Simulation summary

Q: What does MACE-MPA-0+D3(BJ) (machine-learned potential) give for a sheet of HfPt3S8 [C2/m] (1 layer)?
A: The cleavage energy is 0.6 J/m2.

Q: What does PET-OMAD-S (machine-learned potential) give for monoclinic Ba2AgIn2(010) surface [C2/m, no. 12] (film thickness 10.4 Å)?
A: The surface energy is 0.5 J/m2.